DFT results

Calculations on the reaction Ni(dmae)* + Cl* → Ni vacancy + NiCl(dmae)(g) (dmae = 2-dimethylaminoethoxide) at a top Ni atom (originally bonded to 5 Cl) on NiCl2(10-14) (1.44 nm² cell) with RPBE//r2SCAN+rVV10 (remark: not checked against measurements) yield a ΔE_des of the etch product of 1.10 eV.
Calculations on the reaction Mo((CH3)3CN)(N(CH3)2)* → Mo(N(CH3)2)* + (CH3)3CN* on Si-terminated tetragonal MoSi2(112) with rev-vdW-DF2 (remark: an earlier saddle may be higher; the saddle is mainly another motion than the bond's breaking) yield a breaking Mo-C bond distance at the TS of 2.62 Å, a magnitude of the imaginary frequency at the transition state in the rigid-slab approximation of 31 cm-1, a net QTAIM charge on the adsorbate in the transition state of -1.56 e and a zero-point energy correction to the forward activation energy of -0.05 eV.
With HSE06-D3(BJ)//r2SCAN+rVV10, we obtain for the reaction GeH2(g) → GeH2* (addition to dangling bonds; the Ge atom bridges the two sites) at two neighbouring atoms of a step's edge (bare Si and bare Si) on 2×1-reconstructed Si(001) with unrebonded SB steps, otherwise H-terminated (slab model with a 4.73 nm² lateral cell) (remark: not checked against measurements; a structure isn't fully relaxed; one of the step's bonds has already formed) an adsorption energy before reaction (negative if bound) of -2.18 eV.
With ωB97M-V//r2SCAN+rVV10, we obtain for SiCl4 adsorbed on the clean α-Al2O3(0001) surface (molecular adsorption, coverage 0.73 nm⁻²) (remark: not checked against measurements; at best metastable, as a reacted form is lower in r2SCAN+rVV10) an adsorption energy, negative when adsorption is favourable of -0.74 eV.